Compound	Symmetry	System	measured	Theory	Remark	Result
potassium niobium oxide (KNbO3)	Pm-3m, no. 221	-	-	PET-OMAD-S (machine-learned potential)	-	lowest optical phonon at the zone centre (negative if imaginary) -168.7 cm⁻¹
GeSi2O6	C2, no. 5	-	-	DFT (LDA)	doubtful: it includes the strain energy of another functional's geometry	formation energy -2.7 eV/atom
NbMoS2Se2	R3m, no. 160	-	-	GFN1-xTB (tight binding)	-	bulk modulus 52 GPa
β-Ga2O3	-	-1.2% equibiaxial strain in (001)	unstrained Ga2O3 (β, C2/m): smallest direct gap 4.9 eV (ARPES)	HSE06@PBE	-	calculated smallest direct gap 4.182 eV